First-principles data

We ran r²SCAN on a neutral As-on-Pd antisite defect (12-fold site) in As2CaLaPd5 (P4/mmm) (simulation box of 36 atoms) and found that its electronic density of states near the Fermi level (within about 0.4 eV) is 0.363 states/eV per atom.

We ran SevenNet-l3i5 (machine-learned potential) on a neutral Se-on-Te antisite defect (site 4 of 6) in ordered W0.25Mo0.75Se0.5Te1.5 (Cm) (24-atom simulation cell, with respect to the elemental phases) (remark: doubtful: it includes the strain energy of another functional's geometry) and found that its defect formation energy is -0.58 eV.

When a (100) surface slab of CaIn2Pd4 (~12 Å thick, indexed on the ordered crystal's axes, outermost Ca replaced by Ba) is calculated with HSEsol, the electronic density of states near the Fermi level (within about 0.2 eV) is 0.288 states/eV per atom.

We ran rev-vdW-DF2 on a two-dimensional crystal of rhombohedral Cl3Cr (2-layer slab) and found that its cleavage energy E_cl is 0.23 J/m2.